Computed values

r²SCAN gives LiSe₃Ta in Pnma, No. 62 (remark: doubtful: the gap is so narrow that the bands may be inverted) a CBM effective mass of 0.54 m₀.